First-principles data

formula & symmetry & system & functional & remark & result \\
\hline
BeHgS2 & P-4m2 & In on the Hg site (InHg), on 1 of 8 sublattice sites & r2SCAN+SOC & - & ΔE_sub 0.32 eV \\
Ag4CdHgS4Se4Sn2 & P1 & - & DFT-HSE06 & - & mixing energy relative to Ag2CdSnS2Se2 and Ag2HgSnS2Se2 in the C2 structure 0.007 meV per atom \\
ClKMoO5P & P4/nmm & (100) slab, d_slab = 6.4 Å & rMS-RPBEl & - & ionisation energy 4.87 eV \\
BiCl6MgRb & P312 & neutral Cl self-interstitial (Cl_i), periodic cell with 27 atoms & LAK & - & calculated max. energy gap near EF 4.312 eV; calculated occupied-unoccupied gap 0.000 eV \\
C2TaZr & P3m1 & - & MS-PBEl & - & electronic density of states near the Fermi level (within about 0.4 eV) 0.256 states/eV per atom \\
Hf3NiRu2 & P4/mmm & (110) slab, d_slab = 4.5 Å & DFT-PBEsol & - & E_surf 2.03 J m⁻² \\
LiMgPdSn & F-43m & (110) surface, 6.8 Å film & r2SCAN+rVV10 & - & WF 3.98 eV \\
CuPtSb & F-43m & (110) slab, d_slab = 8.6 Å & AM05 & doubtful: it includes the strain energy of another functional's geometry & E_surf 1.04 J m⁻² \\